Task: estimate the r2SCAN result for lutetium-doped Al0.83Sc0.17N, rocksalt phase, doping level 4.17% of cation sites (no applied stress, one SQS realization with cell contents Al38Sc8Lu2N48) (remark: the same calculation in r2SCAN+rVV10 missed its lab check).
Answer: energy relative to the wurtzite phase 268.6 meV per formula unit

Task: estimate the PBEsol result for ZB Al0.75Sc0.25N containing 25% gallium (cation basis) (no applied stress, one SQS realization with cell contents Al24Sc12Ga12N48) (remark: not checked against measurements).
Answer: energy relative to the wurtzite phase 77.0 meV per formula unit